Calculated properties

r2SCAN predicts that CaRhPd2Ga4 in R-3m, no. 166 has a reflectance (450 nm) of 40 %, a reflectance (550 nm) of 55 %, a reflectance (633 nm) of 56 % and a reflectance (650 nm) of 56 %.
r2SCAN gives ZnInSn in P-1, no. 2 a reflectance (450 nm) of 85 %, a reflectance (550 nm) of 84 %, a reflectance (633 nm) of 85 % and a reflectance (650 nm) of 85 %.
r2SCAN gives HfIr2Al3 in Pmc21, no. 26 a reflectance (450 nm) of 45 %, a reflectance (550 nm) of 44 %, a reflectance (633 nm) of 45 % and a reflectance (650 nm) of 46 %.
r2SCAN predicts that Y2RhZn in Amm2, no. 38 has a reflectance (450 nm) of 51 %, a reflectance (550 nm) of 55 %, a reflectance (633 nm) of 56 % and a reflectance (650 nm) of 57 %.
r2SCAN+rVV10 predicts that BiScS2 in P3m1, no. 156 has a reflectance (450 nm) of 31 %, a reflectance (550 nm) of 38 %, a reflectance (633 nm) of 34 % and a reflectance (650 nm) of 34 %.
r2SCAN gives Sc3PtN in Pm-3m a reflectance (450 nm) of 38 %, a reflectance (550 nm) of 39 %, a reflectance (633 nm) of 33 % and a reflectance (650 nm) of 30 %.
r2SCAN predicts that AuZnAl in F-43m, no. 216 has a reflectance (450 nm) of 58 %, a reflectance (550 nm) of 88 %, a reflectance (633 nm) of 90 % and a reflectance (650 nm) of 91 %.
r2SCAN gives Y2MgIr2 in C2/c, no. 15 a reflectance (450 nm) of 49 %, a reflectance (550 nm) of 48 %, a reflectance (633 nm) of 51 % and a reflectance (650 nm) of 52 %.